Calculated properties

[Hf(C₂O₄)₂(H₂O)₄](aq), square antiprismatic, singlet, ligand bound by 4 carboxyl O; ligand, in any protonation state: oxalate | ωB97M-V/SMD//B3LYP-D4 with no outer waters | lowest Wiberg bond order from Hf to the ligand's carboxyl O 0.48 | highest Wiberg bond order from Hf to the ligand's carboxyl O 0.53 | lowest Wiberg bond order from Hf to water 0.35 | highest Wiberg bond order from Hf to water 0.36
[Hf(C₂O₄)(H₂O)₆]²⁺ dissolved in water, square antiprismatic, singlet, ligand bound by 2 carboxyl O; ligand, in any protonation state: oxalate | ωB97M-V/SMD//B3LYP-D4 with no outer waters | lowest Wiberg bond order from Hf to the ligand's carboxyl O 0.54 | highest Wiberg bond order from Hf to the ligand's carboxyl O 0.56 | lowest Wiberg bond order from Hf to water 0.36 | highest Wiberg bond order from Hf to water 0.42